Computed values

1. AlCTi<sub>2</sub> (P6<sub>3</sub>/mmc), Be at the Ti position: optB86b-vdW on r2SCAN geometries (remark: not checked against measurements) Be impurity formation energy, referenced to bulk Be and bulk Ti 2.80 eV
2. Sn_i in a-C:H with 36 at.% H, q = +1 e, Fermi level in mid-gap, arithmetic mean over the global-minimum sites of the cells: r2SCAN (remark: not checked against measurements; the glass is a bond-switching model; charge or spin leaves the guest in some cells) E<sub>sol</sub> (ref. bulk Sn) 2.77 eV, E<sub>sol</sub> (ref. free Sn atom) -0.36 eV
3. N<sub>5</sub>Ta<sub>4</sub> (I4/m), Sn at the N position, most favorable crystallographically distinct site: PBEsol on r2SCAN geometries (remark: not checked against measurements) Sn impurity formation energy, referenced to bulk Sn and N<sub>2</sub> 6.93 eV
4. interstitial Ru in amorphous TiSi<sub>2</sub>O<sub>6</sub>, q = +3 e, Fermi level in mid-gap, arithmetic mean over the global-minimum sites of the cells: DD-PBE0 on r2SCAN geometries (remark: not checked against measurements; a learned potential made the glass) E<sub>sol</sub> (ref. free Ru atom) -2.85 eV
5. platinum dialuminide (Fm-3m), Ni at the Al position, chemical potentials bounded by the elemental phases or spontaneous vacancy formation, competing compounds not considered: RPBE on r2SCAN geometries (remark: not checked against measurements) solution energy of Ni under Pt-rich conditions, relative to bulk Ni -0.04 eV, solution energy of Ni under Al-rich conditions, relative to bulk Ni 1.28 eV
6. a-MgAl<sub>2</sub>O<sub>4</sub>, one H2O molecule, most favorable site in one cell, center to nearest glass atom 2.18 Å before insertion, shortest contact after insertion 1.65 Å for H–O: PBE0-D3(BJ) on r2SCAN+rVV10 geometries (remark: not checked against measurements; a learned potential made the glass; bonds of the glass change; for the intact gas, which may also react with the glass) energy of solution from the gas phase (negative if energetically favourable) -0.61 eV
7. tantalum metal (Im-3m), S interstitial, ground-state site, S–Ta coordination number 6, sulfur uptake from H<sub>2</sub>S with H<sub>2</sub> evolution: r2SCAN+rVV10 on rescaled r2SCAN geometries (remark: not checked against measurements) solution energy without ZPE correction -0.39 eV, solution energy E<sub>sol</sub> with r²SCAN ZPE -0.45 eV
8. rhodium silicide (Pnma), Ti at the Rh position, chemical potentials bounded by the elemental phases or spontaneous vacancy formation, competing compounds not considered: RPBE on r2SCAN geometries (remark: not checked against measurements) solution energy of Ti under Rh-rich conditions, relative to bulk Ti 0.99 eV, solution energy of Ti under Si-rich conditions, relative to bulk Ti -0.59 eV
9. AlMo<sub>3</sub> (Pm-3n), Mg at the Mo position, chemical potentials bounded by the elemental phases or spontaneous vacancy formation, competing compounds not considered: RPBE on r2SCAN geometries (remark: not checked against measurements) solution energy of Mg under Mo-rich conditions, relative to bulk Mg 1.77 eV, solution energy of Mg under Al-rich conditions, relative to bulk Mg 1.46 eV
10. hafnium (P6<sub>3</sub>/mmc), F bound to a monovacancy, F neighboring 3 Hf, incl. vacancy formation, μ_F from HF with H<sub>2</sub> as product: r2SCAN (remark: not checked against measurements) solution energy without ZPE correction 0.72 eV, heat of solution with zero-point correction 0.66 eV
11. trinickel silicide (Pm-3m), Ta at the Si position, chemical potentials bounded by the elemental phases or spontaneous vacancy formation, competing compounds not considered: r2SCAN (remark: not checked against measurements) solution energy of Ta under Ni-rich conditions, relative to bulk Ta -1.01 eV, solution energy of Ta under Si-rich conditions, relative to bulk Ta 0.73 eV
12. niobium disilicide (P6<sub>2</sub>22), Sn at the Si position, chemical potentials bounded by the elemental phases or spontaneous vacancy formation, competing compounds not considered: r2SCAN (remark: not checked against measurements) solution energy of Sn under Nb-rich conditions, relative to bulk Sn 0.65 eV, solution energy of Sn under Si-rich conditions, relative to bulk Sn 1.45 eV
13. interstitial Zr in amorphous HfO<sub>2</sub>, q = +4 e, Fermi level in mid-gap, arithmetic mean over the global-minimum sites of the cells: r2SCAN+rVV10 on r2SCAN geometries (remark: not checked against measurements; a learned potential made the glass) E<sub>sol</sub> (ref. bulk Zr) -4.16 eV, E<sub>sol</sub> (ref. free Zr atom) -10.11 eV
14. RhAl (Pm-3m), Ca on Al's site, rich limits set by the pure elements or spontaneous vacancies, ignoring other compounds: optB86b-vdW on r2SCAN geometries (remark: not checked against measurements) solution energy of Ca under Rh-rich conditions, relative to bulk Ca -0.26 eV, solution energy of Ca under Al-rich conditions, relative to bulk Ca 1.47 eV
15. amorphous Sc2O3, one triplet O2 molecule, at one cell's lowest site, centred 2.32 Å from the nearest atom of the undisturbed glass, closest contact O to Sc 2.38 Å: rev-vdW-DF2 on r2SCAN+rVV10 geometries (remark: not checked against measurements; a learned potential made the glass; the search can miss sites where the gas takes an electron or reacts; the gas is partly an ion, which semilocal DFT favours; some of the gas's spin passes to the glass) energy of solution from the gas phase (negative if energetically favourable) 0.57 eV
16. purple gold (Fm-3m), Os at the Au position: optB86b-vdW on r2SCAN geometries (remark: not checked against measurements) Os impurity formation energy, referenced to bulk Os and bulk Au 0.49 eV
17. interstitial Sr in amorphous La<sub>2</sub>O<sub>3</sub>, q = +2 e, Fermi level in mid-gap, arithmetic mean over the global-minimum sites of the cells: PBEsol on r2SCAN geometries (remark: not checked against measurements; a learned potential made the glass; the glass settled further in some cells; this method may prefer other sites) E<sub>sol</sub> (ref. bulk Sr) -4.78 eV, E<sub>sol</sub> (ref. free Sr atom) -6.59 eV
18. NbB2 (P6/mmm), Ir on B's site: PBEsol on r2SCAN geometries (remark: not checked against measurements) Ir impurity formation energy, referenced to bulk Ir and bulk B 2.47 eV
19. titanium monosilicide (Pnma), Ta at the Si position: PBEsol on r2SCAN geometries (remark: not checked against measurements) Ta impurity formation energy, referenced to bulk Ta and bulk Si 3.56 eV
20. interstitial Y in amorphous LaAlO<sub>3</sub>, q = +3 e, Fermi level in mid-gap, arithmetic mean over the global-minimum sites of the cells: r2SCAN+rVV10 on r2SCAN geometries (remark: not checked against measurements; a learned potential made the glass) E<sub>sol</sub> (ref. bulk Y) -4.53 eV, E<sub>sol</sub> (ref. free Y atom) -8.87 eV
21. tantalum mononitride (P-62m), Ge at the N position, chemical potentials bounded by the elemental phases or spontaneous vacancy formation, competing compounds not considered: r2SCAN (remark: not checked against measurements; may not be converged with the cell's size) solution energy of Ge under Ta-rich conditions, relative to bulk Ge 4.61 eV, solution energy of Ge under N-rich conditions, relative to bulk Ge 7.31 eV
22. ditantalum nitride (P-31m), Os interstitial: optB86b-vdW on r2SCAN geometries (remark: not checked against measurements) dissolution energy of Os, referenced to bulk Os 6.12 eV
23. hafnium monocarbide (Fm-3m), Cl interstitial, minimum-energy configuration, Cl_C plus kicked-out C, Cl coordination 6 Hf + 2 C, off-lattice host C, Cl<sub>2</sub>(g) as the Cl reservoir: r2SCAN (remark: not checked against measurements) solution energy without ZPE correction 4.18 eV, heat of solution with zero-point correction 4.23 eV
24. titanium monocarbide (Fm-3m), F interstitial, minimum-energy configuration, F_C plus kicked-out C, F coordination 6 Ti + 1 C, off-lattice host C, F<sub>2</sub>(g) as the F reservoir: PBEsol on rescaled r2SCAN geometries (remark: not checked against measurements) solution energy without ZPE correction -0.81 eV, solution energy E<sub>sol</sub> with r²SCAN ZPE -0.78 eV
25. nickel disilicide (Fm-3m), Nb at the Ni position, chemical potentials bounded by the elemental phases or spontaneous vacancy formation, competing compounds not considered: optB86b-vdW on r2SCAN geometries (remark: not checked against measurements) solution energy of Nb under Ni-rich conditions, relative to bulk Nb 2.65 eV, solution energy of Nb under Si-rich conditions, relative to bulk Nb 1.66 eV
26. palladium silicide (P-62m), K at the Si position, most favorable crystallographically distinct site: optB86b-vdW on r2SCAN geometries (remark: not checked against measurements) K impurity formation energy, referenced to bulk K and bulk Si 3.54 eV
27. tungsten carbide (P-6m2), Cd at the C position, chemical potentials bounded by the elemental phases or spontaneous vacancy formation, competing compounds not considered: RPBE on r2SCAN geometries (remark: not checked against measurements) solution energy of Cd under W-rich conditions, relative to bulk Cd 10.66 eV, solution energy of Cd under C-rich conditions, relative to bulk Cd 11.07 eV
28. dimolybdenum carbide (Pbcn), Ta at the Mo position: PBEsol on r2SCAN geometries (remark: not checked against measurements) Ta impurity formation energy, referenced to bulk Ta and bulk Mo -0.76 eV
29. an extra Sr atom in amorphous Si2N2O, charge +2, Fermi level at mid-gap, mean over cells' lowest sites: PBEsol on r2SCAN geometries (remark: not checked against measurements; a learned potential made the glass; the guest binds to a flaw of the glass in some cells) E<sub>sol</sub> (ref. bulk Sr) -1.74 eV, E<sub>sol</sub> (ref. free Sr atom) -3.55 eV
30. trimolybdenum silicide (Pm-3n), Mn at the Si position: optB86b-vdW on r2SCAN geometries (remark: not checked against measurements) Mn impurity formation energy, referenced to bulk Mn and bulk Si 1.52 eV
31. interstitial Ti in amorphous SiO<sub>2</sub>, net charge 0, mean of per-cell minimum-energy sites: r2SCAN+rVV10 on r2SCAN geometries (remark: not checked against measurements; a learned potential made the glass) E<sub>sol</sub> (ref. bulk Ti) 1.34 eV, E<sub>sol</sub> (ref. free Ti atom) -3.53 eV
32. titanium disilicide (Cmcm), Ru at the Ti position: RPBE on r2SCAN geometries (remark: not checked against measurements) Ru impurity formation energy, referenced to bulk Ru and bulk Ti 1.80 eV